Simulation summary

SCAN gives NiAs-type AlAs a density of states within about 0.4 eV of the Fermi level of 0.183 states/eV per atom.

DFT (r2SCAN) gives Ag1 Fr2 I6 Tl1 (space group Fm$\bar{3}$m, cubic) a density of states within about 0.4 eV of the Fermi level of 0.405 states/eV per atom.

DFT (PBEsol) gives an In substitutional on Ag (In$_\text{Ag}$) in Ag3 Pt1 (space group Pm$\bar{3}$m, cubic) (substituted fraction x = 1/24) a density of states within about 0.4 eV of the Fermi level of 0.272 states/eV per atom.

hybrid DFT (HSE06) gives Au1 Pt3 (space group C2/m, monoclinic) a density of states within about 0.4 eV of the Fermi level of 0.802 states/eV per atom.

DFT (LDA) gives a Pt substitutional on Ru (Pt$_\text{Ru}$) in Co1 Ru1 Si3 V1 (space group R3m, rhombohedral) (substituted fraction x = 1/4) a density of states within about 0.4 eV of the Fermi level of 0.630 states/eV per atom.

optB88-vdW predicts that AgZn7Ga4 (space group P-3m1) has a density of states within about 0.4 eV of the Fermi level of 0.269 states/eV per atom.

DFT (r2SCAN) predicts that a neutral O vacancy defect (Vac$_\text{O}$) in K2 O6 Ru1 Ti1 (space group Fm$\bar{3}$m, cubic) (periodic cell with 40 atoms) has a density of states within about 0.4 eV of the Fermi level of 0.457 states/eV per atom.

TM predicts that TaPd6Te (space group P4/mmm) has a density of states within about 0.4 eV of the Fermi level of 0.520 states/eV per atom.

hybrid DFT (HSE06) predicts that a Pt substitutional on Pd (Pt$_\text{Pd}$) in P1 Pd1 Sc1 (space group P31m, trigonal) (substituted fraction x = 1/9) (remark: doubtful: the average over energy may be far from the value at the Fermi level itself, and can even change the other way) has a density of states within about 0.4 eV of the Fermi level of 0.117 states/eV per atom.

DFT (r2SCAN) predicts that Hf2Se3Te (space group P3m1) has a density of states within about 0.4 eV of the Fermi level of 0.165 states/eV per atom.

DFT (r2SCAN) gives an Ag substitutional on Si (Ag$_\text{Si}$) in B2 Fe5 Si1 (space group I4/mcm, tetragonal) (substituted fraction x = 1/4) a density of states within about 0.4 eV of the Fermi level of 0.496 states/eV per atom, a spin polarisation near the Fermi level of -35.28 %, a net spin moment of the cell of 46.28 μB and a largest spin moment on one atom of 2.643 μB.

r²SCAN+D3(BJ) gives S2 Ta1 (space group R$\bar{3}$m, rhombohedral) a density of states within about 0.4 eV of the Fermi level of 0.459 states/eV per atom.